Calculated properties

| crystal | space group | functional | computed band gap [eV] |
|---|---|---|---|
| tetragonal Y5Bi4S | I4/m | HSEsol | 0.00 |